Relaxed structures from a DFT study of these cases:
- an O vacancy with added 2 H near the interface of amorphous Al2O3 on SnO(001)
- an O vacancy near the interface of amorphous Al2O3 on SnO(001)

They can include metastable forms and reference structures, such as a clean host or a free molecule. Learned potentials proposed many of the starting structures, and made any amorphous part.

A periodic cell (Al50H2O122Sn48, charge +2), relaxed in HSE06+D3(BJ):
222
Lattice="10.7281 0 0 0 10.7281 0 0 0 28.4067" pbc="T T T"
Sn 7.185 2.08 1.624
Sn 4.601 4.712 1.615
Sn 10.026 4.869 1.609
Sn 7.208 7.489 1.604
Sn 9.787 10.242 1.64
Sn 1.845 2.142 1.682
Sn 1.86 7.576 1.832
Sn 4.353 10.079 1.824
O 8.64 3.501 2.661
O 3.273 6.139 2.711
O 8.654 6.186 2.737
O 5.74 0.672 2.757
O 0.397 0.879 2.797
O 5.969 6.041 2.752
O 5.761 8.722 2.806
O 0.401 8.94 2.824
O 8.454 8.866 2.82
O 3.06 0.762 2.924
O 8.423 0.834 2.901
O 3.28 3.44 2.878
O 5.963 3.353 2.882
O 0.59 3.56 2.878
O 0.614 6.256 2.887
O 3.078 8.783 3.12
Sn 9.86 2.202 3.932
Sn 7.321 4.777 3.878
Sn 9.851 7.538 3.942
Sn 4.543 2.076 3.987
Sn 1.946 4.822 3.968
Sn 4.578 7.357 3.978
Sn 1.688 10.239 4.046
Sn 7.127 10.154 3.954
Sn 1.884 2.075 6.428
Sn 7.234 2.051 6.442
Sn 4.654 4.675 6.395
Sn 10.006 4.802 6.404
Sn 1.903 7.465 6.423
Sn 7.265 7.472 6.461
Sn 4.528 10.051 6.48
Sn 9.851 10.167 6.465
O 8.658 3.462 7.53
O 3.31 6.046 7.472
O 5.979 6.041 7.55
O 3.167 0.679 7.573
O 5.851 0.662 7.566
O 0.479 0.787 7.563
O 3.288 3.374 7.581
O 0.606 3.471 7.615
O 0.642 6.147 7.598
O 8.672 6.149 7.552
O 0.494 8.829 7.572
O 8.519 0.783 7.67
O 5.977 3.357 7.672
O 3.198 8.692 7.731
O 5.855 8.712 7.705
O 8.542 8.827 7.695
Sn 4.566 2.02 8.741
Sn 9.929 2.119 8.691
Sn 1.98 4.769 8.658
Sn 7.336 4.756 8.681
Sn 4.573 7.309 8.694
Sn 9.962 7.47 8.709
Sn 1.843 10.119 8.722
Sn 7.195 10.133 8.8
Sn 1.767 2.041 11.022
Sn 10.183 4.898 10.996
Sn 4.736 5.074 11.172
Sn 7.323 7.294 11.228
Sn 10.236 10.154 11.237
Sn 1.966 7.495 11.483
Sn 7.493 1.905 11.57
O 8.722 5.919 12.133
Sn 4.653 10.429 12.145
O 1.142 0.462 12.199
O 0.418 3.328 12.236
O 3.155 5.731 12.289
O 5.767 6.44 12.297
O 9.103 0.799 12.377
O 0.612 6.008 12.399
O 3.103 2.849 12.468
O 0.279 8.631 12.479
O 8.284 8.495 12.654
O 6.393 0.747 12.844
H 8.236 4.125 13.041
O 2.98 8.527 13.008
H 3.323 2.109 13.088
O 8.277 3.162 13.142
Sn 9.784 7.239 13.336
O 5.652 9.056 13.326
Sn 1.95 4.489 13.427
Sn 10.092 2.091 13.731
O 3.633 0.559 13.822
Sn 4.599 7.367 13.953
Sn 7.397 9.963 14.018
Sn 1.819 10.076 13.991
Sn 4.93 1.061 15.445
O 10.385 4.46 15.592
Al 10.301 6.465 15.803
Sn 4.504 3.977 15.873
O 1.406 6.173 16.02
O 3.056 8.64 16.394
Al 1.259 4.457 16.459
O 0.029 8.123 16.643
O 2.611 3.459 16.946
O 8.869 5.977 16.876
Al 1.788 7.633 16.898
O 3.393 0.724 17.088
Al 9.483 4.327 17.102
O 8.854 0.006 17.292
O 0.489 1.749 17.272
Al 3.809 9.769 17.449
O 8.54 2.932 17.569
Al 9.797 9.232 17.597
Al 2.168 1.875 17.662
O 5.634 3.905 17.713
Al 9.639 1.485 17.861
O 8.229 8.486 17.893
O 0.261 4.639 18.01
O 5.552 9.342 17.993
Al 7.254 10.157 18.108
Al 8.328 6.803 18.331
Al 6.919 2.881 18.411
O 4.353 6.585 18.479
O 1.7 7.083 18.615
O 6.607 1.165 18.666
O 6.728 6.556 18.852
Al 5.513 7.833 18.941
O 2.833 9.555 18.937
Al 5.676 5.122 19.071
O 10.627 9.364 19.178
Al 0.474 5.856 19.326
O 2.316 1.796 19.501
O 9.426 6.128 19.525
O 9.521 1.179 19.564
Al 3.193 6.121 19.689
O 6.996 4.034 19.753
Al 1.493 8.534 19.864
O 7.611 10.046 19.904
Al 2.894 0.164 20.082
O 1.884 4.926 20.072
Al 6.381 0.675 20.444
O 4.512 5.093 20.431
Al 9.452 10.01 20.414
O 4.511 0.497 20.665
Al 2.089 3.214 20.667
O 0.513 7.198 20.735
O 5.633 8.309 20.666
Al 9.934 1.942 21.044
O 2.967 7.361 20.958
O 1.82 9.878 21.119
O 8.869 8.383 21.243
O 6.222 2.219 21.343
Al 9.344 6.598 21.307
O 0.565 2.948 21.42
Al 7.201 3.82 21.549
Al 7.169 8.923 21.499
O 3.517 3.078 21.702
O 10.012 0.317 21.784
O 8.814 3.1 21.753
O 7.794 5.727 21.839
Al 4.618 1.751 21.949
Al 4.424 7.845 21.9
Al 1.397 6.356 22.071
O 6.82 10.601 22.057
Al 4.273 4.755 22.217
O 10.514 5.495 22.268
O 4.924 6.403 22.707
O 2.563 5.215 22.834
Al 2.041 9.354 22.78
Al 10.052 3.833 22.882
O 5.954 4.226 22.941
O 3.804 9.137 22.937
O 6.83 8.157 23.046
Al 6.669 6.274 23.102
O 1.428 7.74 23.224
Al 10.454 0.498 23.516
O 4.355 1.014 23.507
Al 7.326 0.535 23.578
O 10.488 2.238 23.802
O 1.315 10.537 23.797
O 7.233 2.199 24.059
O 8.887 10.608 24.057
O 9.054 4.319 24.281
Al 4.619 9.896 24.333
O 3.943 3.604 24.547
Al 5.805 3.273 24.626
Al 2.599 4.755 24.581
O 7.093 6.55 24.794
O 6.36 10.322 24.772
Al 1.395 7.357 24.946
Al 6.878 8.359 24.863
Al 3.678 1.749 25.039
O 1.007 4.235 25.11
O 5.086 8.329 25.209
Al 8.317 2.906 25.383
O 2.843 6.352 25.374
O 10.609 6.64 25.422
Al 0.438 2.482 25.477
O 2.038 1.772 25.627
Al 10.016 4.952 25.646
O 3.55 10.557 25.58
O 10.627 0.524 25.845
O 5.234 1.976 25.829
O 6.92 3.954 25.838
O 1.387 8.843 25.775
Al 9.03 10.52 25.844
Al 1.631 10.663 25.771
O 8.414 8.784 25.961
O 7.964 1.116 26.347
Al 7.006 5.635 26.3
Al 4.269 7.145 26.269
Al 6.259 0.68 26.37
O 9.802 3.236 26.367
Al 9.533 7.475 26.631
O 8.711 5.893 26.801
O 5.497 6.157 26.944
O 3.375 8.189 27.387
Al 3.826 9.942 27.361
O 5.474 10.442 27.522
Al 1.542 8.638 27.586
O 2.072 10.362 27.628
O 10.617 8.094 27.825
